Formula & Symmetry & Theory & Density of states within about 0.2 eV of the Fermi level [states/eV per atom] \\
\hline
SrRuPF & P4/nmm & SG4 & 0.300 \\
Ag$_{2}$Sn & I4/mmm & DFT-r2SCAN & 0.323 \\